{"compound": "ZrIrAlGa", "space_group": "Cmc2_1, #36", "method": "r²SCAN", "volume per atom [Å³ per atom]": 16.8}
{"compound": "Ta2Pd3", "space_group": "I4/mmm, #139", "method": "TM", "density of states within about 0.4 eV of the Fermi energy [states/eV per atom]": 0.694}